Formula  Symmetry  Method  Result
Al1 S4 W1  P2₁/c  PBEsol  mean distance from S to its 3 nearest neighbours 2.386 Å
Cs2AcLaSeS3  Pm  HSE06  mean distance from S to its 3 nearest neighbours 2.973 Å; mean distance from Se to its 3 nearest neighbours 3.074 Å
Pt3Se6S2  P1  r2SCAN  mean distance from S to its 3 nearest neighbours 2.420 Å
Ge2 S1 Se1  Pmc2₁  r2SCAN+rVV10  mean distance from S to its 3 nearest neighbours 2.438 Å
Cu3 O1 S3 Sr1  Pm  r2SCAN  mean distance from S to its 3 nearest neighbours 2.257 Å
Au1 Cs1 Mg1 S1 Se1  C2/m  r2SCAN  mean distance from S to its 3 nearest neighbours 2.429 Å; mean distance from Se to its 3 nearest neighbours 2.556 Å
Sn2TeSe5S  Cm  r2SCAN+D3(BJ)  mean distance from S to its 3 nearest neighbours 2.628 Å; mean distance from Se to its 3 nearest neighbours 2.743 Å